{"compound": "AlNbNiTa", "space_group": "F-43m, #216", "method": "GGA-PBEsol", "DOS near EF (about ±0.2 eV) [states/eV per atom]": 1.454, "average vF [10⁵ m/s]": 2.135, "Voigt–Reuss–Hill shear modulus [GPa]": 23.62, "Young's modulus E in the Hill approximation [GPa]": 67.70, "elastic constant C11 [GPa]": 195.3, "elastic constant C12 [GPa]": 155.2}
{"compound": "HfNiGe2", "space_group": "Pmn21", "system": "+3% biaxial strain in the (100) plane", "method": "GGA-PBEsol", "DOS near EF (about ±0.2 eV) [states/eV per atom]": 0.412, "strain energy Es [meV per atom]": 15.05, "mean in-plane stress (negative in compression) [GPa]": 4.988}
{"compound": "Al3Ge2NiY3", "space_group": "P-62m, #189", "method": "BLYP", "DOS near EF (about ±0.2 eV) [states/eV per atom]": 0.518}
{"compound": "Sc2SeTe2", "space_group": "R-3m, #166", "system": "(0001) biaxial strain, ε = +0.8%", "method": "LDA", "DOS near EF (about ±0.2 eV) [states/eV per atom]": 0.123, "strain energy Es [meV per atom]": 0.822, "mean in-plane stress (negative in compression) [GPa]": 0.766}